Cu2P(1 1 1) slab (space group Fm-3m), thickness t = 12.5 Å by TM => electronic density of states near the Fermi level (within about 0.2 eV) 0.445 states/eV per atom
NiZn3Zr2(10-10) slab (space group P6_3/mmc), thickness t = 8.8 Å by r2SCAN meta-GGA => net spin moment 0.30 μ_B/atom